Ge3As2Se3 (P-1) | r2SCAN+rVV10 | net spin moment: 0.00 μB per atom